DFT results

At the vdW-DF3-opt2 level, Mg2In2SeS4 [P-3m1] shows a calculated electronic band gap of 0.37 eV.
According to r2SCAN, Co2Si3 [P-3m1] has a G of 107 GPa and a modulus of elasticity of 273 GPa.
According to r2SCAN, Hf5N2 [C2/c] has a median-to-maximum ratio of the plasma frequencies along the three principal axes of 0.94, an α_sol (flat surface) of 48 %, a luminous transmittance in daylight (10 nm film) of 31 %, a Q_LSP (−ε′/ε″) at 633 nm of 0.00, an optical reflectance for 633 nm light of 47 % and a polarization-dependent reflectance difference (633 nm) of 2 points.
According to r2SCAN+U, MnCaNaO4 [Cmcm] has a G of 35 GPa and a modulus of elasticity of 92 GPa.
According to r2SCAN+rVV10, SrCaZn3 [Cmcm] has a heat of formation of -0.23 eV per atom.
According to r2SCAN, Ti6Bi7LaO24 [P1] has a calculated Kane parameter Ep for the transition across the lowest direct bandgap of 0.02 eV.
At the r2SCAN level, a Sn3CoMn2(041) slab [Cmmm] shows a workfunction of 4.21 eV.
At the r2SCAN level, CdAl4As4Se [R3m] shows a G of 37 GPa and a modulus of elasticity of 94 GPa.
At the r2SCAN+rVV10 level, a Ga2InTe3(401) slab [C2/m] shows a surface energy σ of 0.25 J m⁻².
At the r2SCAN level, In3PTe3 [Pmn2_1] shows a total magnetic moment per atom of 0.00 μB/atom.
At the r2SCAN level, a Ti2Si(332) slab [I4/mcm] shows a surface energy σ of 2.40 J m⁻².
At the r2SCAN level, a W3B2(111) slab [P4/mbm] shows a surface energy σ of 3.04 J m⁻².
According to r2SCAN, AlTi2B2 [Cmmm] has a mean atomic volume of 11.3 Å³/atom.
According to r2SCAN, the (110) surface of MgHgGe2P4 [I-4] has a surface energy σ of 0.72 J m⁻².
At the HSE06, on the structure from r2SCAN+rVV10 level, Gd3AlO6 [Cmc21] shows a high-frequency dielectric constant of 3.69.
According to r2SCAN, Zn3V2O8 [Cmce] has a heat of formation of -2.16 eV per atom.